Calculated properties

K2TlAsI6 (#146) | DFT (r2SCAN) | reciprocal of the direction-averaged inverse hole effective mass: 0.253 m_0
ZrSiC2 (#186) | DFT-LDA | reciprocal of the direction-averaged inverse hole effective mass: 0.772 m_0
Mg2Pb2SnS5 (#160) | DFT (PBEsol) (remark: doubtful: the gap is so narrow that the bands may be inverted) | reciprocal of the direction-averaged inverse hole effective mass: 0.278 m_0
Na2Be2PAs (#187) | N12 (remark: doubtful) | reciprocal of the direction-averaged inverse hole effective mass: 0.349 m_0
Pb2Sn2MgTe5 (#160) | DFT (PBEsol) (remark: doubtful: the gap is so narrow that the bands may be inverted) | reciprocal of the direction-averaged inverse hole effective mass: 0.096 m_0
HfWO5 (#38) | hybrid DFT (HSE06) (remark: doubtful) | reciprocal of the direction-averaged inverse hole effective mass: 2.693 m_0
Ge3S2Te (#164) | DFT (r2SCAN) (remark: doubtful: the gap is so narrow that the bands may be inverted) | reciprocal of the direction-averaged inverse hole effective mass: 0.029 m_0
dolomite-type SrMgC2O6 | TASK (remark: doubtful) | reciprocal of the direction-averaged inverse hole effective mass: 4.274 m_0
TiAuAl (F-43m) | DFT (PBEsol) (remark: doubtful) | reciprocal of the direction-averaged inverse hole effective mass: 1.850 m_0
Rb2SrMgBi2 (#115) | DFT (r2SCAN) (remark: doubtful) | reciprocal of the direction-averaged inverse hole effective mass: 2.049 m_0
Al3GaS2Te4 (#1) | DFT (PBEsol) | reciprocal of the direction-averaged inverse hole effective mass: 0.458 m_0 | VRH shear modulus G: 17.06 GPa | aggregate Young's modulus Y (VRH): 41.78 GPa | highest Gamma-point phonon wavenumber of the calculated cell: 459.1 1/cm | energy relative to the composition-weighted average of Ga2STe2 and Al2STe2 in their Imm2 forms: 1.627 meV atom⁻¹ | VRH Poisson's ratio: 0.225
CsAlS2 (#40) | EV93 (remark: doubtful) | reciprocal of the direction-averaged inverse hole effective mass: 3.298 m_0